HSE12 gives Zn7Cu in Fmmm a density of states N(E) averaged over approximately EF ± 0.2 eV of 0.237 states/eV per atom. PBEsol+D3(BJ) predicts that CsNaCd2Sb2 in P-3m1, #164 has a density of states N(E) averaged over approximately EF ± 0.2 eV of 0.069 states/eV per atom. rVV10+SOC gives TaMo2Te6 in C2/m, #12 a density of states N(E) averaged over approximately EF ± 0.2 eV of 0.352 states/eV per atom. DFT-PBEsol gives Fe6IrSi in R-3m (on the lattice of Fe6IrGa) a density of states N(E) averaged over approximately EF ± 0.2 eV of 0.811 states/eV per atom, a degree of spin polarisation around EF of -25.28 %, a Voigt–Reuss–Hill shear modulus of 70.73 GPa, a Young's modulus (Voigt–Reuss–Hill average) of 188.5 GPa, a single-crystal elastic constant C11 of 317.2 GPa and a single-crystal elastic constant C12 of 126.4 GPa. HISS predicts that PdCo2Sn4 in C2/m, #12 (biaxial ε∥ = +0.8%, (100) plane) has a density of states N(E) averaged over approximately EF ± 0.2 eV of 0.339 states/eV per atom, an energy relative to the unstrained structure of 1.565 meV atom⁻¹ and a mean in-plane stress σ∥ (positive = tensile) of 1.772 GPa. HISS gives Y2GeC in P63/mmc a density of states N(E) averaged over approximately EF ± 0.2 eV of 0.149 states/eV per atom. DFT-PBEsol predicts that MoCr3Al2C2 in P3m1, #156 has a density of states N(E) averaged over approximately EF ± 0.2 eV of 0.755 states/eV per atom, a Voigt–Reuss–Hill shear modulus of 139.7 GPa, a Young's modulus (Voigt–Reuss–Hill average) of 341.0 GPa, a single-crystal elastic constant C11 of 384.6 GPa, a single-crystal elastic constant C12 of 95.12 GPa and a single-crystal elastic constant C13 of 123.8 GPa. DFT-PBEsol gives CdCu3O4 in R-3m, #166 a density of states N(E) averaged over approximately EF ± 0.2 eV of 0.675 states/eV per atom. DFT-PBEsol gives CrNi6Bi in P4/mmm a density of states N(E) averaged over approximately EF ± 0.2 eV of 1.040 states/eV per atom, a degree of spin polarisation around EF of 50.17 % and a largest on-site spin moment of 1.891 μ_B. DFT-PBEsol gives Fe7Si in I4/mmm, #139 a density of states N(E) averaged over approximately EF ± 0.2 eV of 0.940 states/eV per atom, a degree of spin polarisation around EF of 23.61 % and a largest on-site spin moment of 2.246 μ_B. rSCAN gives MnCu4Al5 in P4/mmm, #123 (in the MnCu4Zn5 lattice) a density of states N(E) averaged over approximately EF ± 0.2 eV of 0.333 states/eV per atom and a largest on-site spin moment of 2.704 μ_B. LAK predicts that Mg3HgAu2 in P4/mmm, #123 (in the Mg3IrAu2 lattice) has a density of states N(E) averaged over approximately EF ± 0.2 eV of 0.235 states/eV per atom.